First-principles data

ordered Ge0.875Si0.125 [C2/m, #12]
functional: GGA-PBEsol
formation energy per atom: 0.01 eV per atom